| Compound | System | Method | Remark | Isotropic hyperfine parameter a for ²⁷Al [MHz] | ²⁷Al anisotropic hyperfine constant b (A∥ = a + 2b) [MHz] |
|---|---|---|---|---|---|
| alpha-Al2O3 | Mg-for-Al substitution next to a Mg-for-Al substitution, charge -1, spin 1/2, about C1 symmetry, nucleus: Al with 6 O at 1.83 to 1.95 Å, 1.95 Å from the atom with the most spin | r2SCAN on HSE06 geometries | the isotropic part lacks core polarization | -12.5 | 0.66 |
| Al1 N1 | Mg-for-Al substitution next to a Be-for-Al substitution, charge 0, spin 1, about C1 symmetry, nucleus: Al with 4 N at 1.87 to 1.90 Å, 1.89 Å from the atom with the most spin | r2SCAN on HSE06 geometries | the isotropic part lacks core polarization | -13.7 | 0.42 |